Calculated properties

DFT (r2SCAN) gives FeNiP (P4/nmm) a permittivity at 633 nm (ε1) of 1.9 and a permittivity at 633 nm (ε2) of 24.
DFT (r2SCAN) predicts that BaNiGe3 (Cmcm) has a permittivity at 633 nm (ε1) of -1.6 and a permittivity at 633 nm (ε2) of 17.
DFT (r2SCAN) gives CaYPt (Pnma) a permittivity at 633 nm (ε1) of -5.7 and a permittivity at 633 nm (ε2) of 13.
DFT (r2SCAN) gives YNiCu (Pmma) a permittivity at 633 nm (ε1) of -5.4 and a permittivity at 633 nm (ε2) of 21.
DFT (r2SCAN) predicts that Sc4AsSe2S (P2/m) has a permittivity at 633 nm (ε1) of -0.06 and a permittivity at 633 nm (ε2) of 3.7.
DFT (r2SCAN) predicts that Ca3Mg2Zn9 (Immm) has a permittivity at 633 nm (ε1) of -15 and a permittivity at 633 nm (ε2) of 21.
DFT (r2SCAN) predicts that CaAu2Zn10 (Fmmm) has a permittivity at 633 nm (ε1) of -19 and a permittivity at 633 nm (ε2) of 18.
DFT (r2SCAN) gives Pd12Zn3As (P4/mmm) a permittivity at 633 nm (ε1) of -9.2 and a permittivity at 633 nm (ε2) of 25.
DFT (r2SCAN) gives V2WIr3 (P4/mmm) a permittivity at 633 nm (ε1) of 14 and a permittivity at 633 nm (ε2) of 29.
DFT (r2SCAN) predicts that Y5Ni6 (Cmmm) has a permittivity at 633 nm (ε1) of -5.9 and a permittivity at 633 nm (ε2) of 24.
DFT (r2SCAN) predicts that PtRh5Se8 (F-43m) has a permittivity at 633 nm (ε1) of 6.1 and a permittivity at 633 nm (ε2) of 18.
r2SCAN+U gives SrBiMn2O6 (I4mm) a permittivity at 633 nm (ε1) of 1.6 and a permittivity at 633 nm (ε2) of 3.8.
DFT (r2SCAN) gives Y2RuGe (P2_1/m) a permittivity at 633 nm (ε1) of -3.1 and a permittivity at 633 nm (ε2) of 19.
DFT (r2SCAN) predicts that RhTeS (P21/c) has a permittivity at 633 nm (ε1) of 14 and a permittivity at 633 nm (ε2) of 16.
DFT (r2SCAN) gives VW4Cr5 (P4/mmm) a permittivity at 633 nm (ε1) of 4.6 and a permittivity at 633 nm (ε2) of 35.
DFT (r2SCAN) predicts that Ti5Ru6Al (Immm) has a permittivity at 633 nm (ε1) of 20 and a permittivity at 633 nm (ε2) of 33.
r2SCAN+rVV10 predicts that Ca2As (I4/mmm) has a permittivity at 633 nm (ε1) of 8.0 and a permittivity at 633 nm (ε2) of 5.1.
DFT (r2SCAN) gives CaYSc2 (P4mm) a permittivity at 633 nm (ε1) of -5.2 and a permittivity at 633 nm (ε2) of 15.
DFT (r2SCAN) gives Hf2ZrRu5B2 (P4/mbm) a permittivity at 633 nm (ε1) of 17 and a permittivity at 633 nm (ε2) of 19.
DFT (r2SCAN) predicts that Ca3Au3Al8 (C2/m) has a permittivity at 633 nm (ε1) of -4.2 and a permittivity at 633 nm (ε2) of 25.
DFT (r2SCAN) predicts that MgIn2 (Immm) has a permittivity at 633 nm (ε1) of -42 and a permittivity at 633 nm (ε2) of 22.
DFT (r2SCAN) gives Pd7P2Te (I4/mmm) a permittivity at 633 nm (ε1) of -2.3 and a permittivity at 633 nm (ε2) of 12.
DFT (r2SCAN) predicts that Sr2NiIrAl4 (Amm2) has a permittivity at 633 nm (ε1) of -4.2 and a permittivity at 633 nm (ε2) of 10.
DFT (r2SCAN) predicts that Sc5Ir2 (C2/c) has a permittivity at 633 nm (ε1) of 1.8 and a permittivity at 633 nm (ε2) of 18.